Ba6Ni5O15 (No. 155) by r2SCAN (remark: the magnetic order is undecided) => site magnetic moment (max.) 1.62 μ_B, magnetisation μ0M 0.00 T, energy by which FM order is favored over the best competing order 0.0 meV per magnetic atom
RaAc2AgO5 (No. 127) by r2SCAN => mass of O2 liberated in step 1 per unit mass of starting material 0.9 %
Ni3Cm4O9 (No. 12) by HSE06 => computed minimum direct energy gap 2.99 eV
TlPbBiF6 (No. 174) by a learned potential, harmonic, on a structure that the potential relaxed and DFT didn't => lowest zone-center optical phonon frequency (MLIP, imaginary shown as negative) -72 cm^-1, ω_max(Γ) (MLIP, no LO-TO splitting) 405 cm^-1, lowest cell-doubling zone-boundary phonon frequency (MLIP, imaginary modes shown as negative) -98 cm^-1, MLIP minimum phonon frequency ω_min (negative if imaginary, otherwise 0) -98 cm^-1, highest phonon frequency from a machine-learned interatomic potential 406 cm^-1
LaZnSn (No. 187), compare: structure by LDA => V0 (LDA) 24.63 Å3/atom, E_f (LDA) -0.657 eV/atom
Tl3AuSe2 (R-3c) by r²SCAN+rVV10 => magnetization M 0.00 Bohr magnetons per atom
CuZn2AlTe4 (No. 121) by r²SCAN+rVV10 => average volume per atom 27.6 Å3/atom
CsNaTe (No. 129) by DD-r²SCANH with spin-orbit coupling => minimum direct energy gap less the fundamental gap with the dielectric-dependent hybrid DD-r²SCANH 0.11 eV
RbPaF6 (Cmme) by HSE06 => computed minimum direct energy gap 6.47 eV
imiterite (Ag2HgS2) (P21/c) by HSE06 => computed energy band gap 1.46 eV
Th3NiRu2 (No. 63) by r2SCAN => density 11.92 g/cm3, E_hull (compound itself excluded from the hull) -6 meV per atom, cohesive energy 6.37 eV/atom, total density of states (TDOS) at EF 0.57 per eV per atom
NaAgTa2O6 (R-3) by r2SCAN => B0 99 GPa
TiFe5Si4 (No. 139) by r2SCAN => ΔHf -0.38 eV/atom
NaZn2AlS4 (No. 121) by r2SCAN => magnetization M 0.00 Bohr magnetons per atom
Li5Cd2Pb2 (P-3m1) by r2SCAN => ΔHf -0.31 eV/atom
Na2Mn2Cl7 (No. 12) by r²SCAN+U => magnetization M 0.82 Bohr magnetons per atom
Li2MgS2 (No. 164) by r2SCAN => average volume per atom 16.1 Å3/atom
FeNbCl6 (No. 5) by r²SCAN+U => density 2.83 g/cm3, E_hull (compound itself excluded from the hull) 30 meV per atom
chalcopyrite zinc tin diphosphide by DD-RSH-CAM with spin-orbit coupling => computed energy band gap 1.77 eV; vs experiment: band gap 1.45 eV (chalcopyrite)
CaBiO2I (No. 63) by r²SCAN+rVV10 => density 6.39 g/cm3, E_hull (compound itself excluded from the hull) -73 meV per atom, cohesive energy 4.43 eV/atom
SrFeScO4 (No. 160) by r²SCAN+U => magnetization M 0.00 Bohr magnetons per atom
Cd2GeSi3As4 (No. 1) by r2SCAN => ΔHf -0.11 eV/atom
NaNi3O6 (P-31m) by r2SCAN => density 4.23 g/cm3, E_hull (compound itself excluded from the hull) 26 meV per atom, cohesive energy 4.36 eV/atom, total density of states (TDOS) at EF 0.45 per eV per atom
MnGa2N3 (No. 44) by r2SCAN => site magnetic moment (max.) 3.27 μ_B, magnetisation μ0M 0.67 T, absolute DOS spin polarization at EF 100 %, energy by which FM order is favored over the best competing order 22 meV per magnetic atom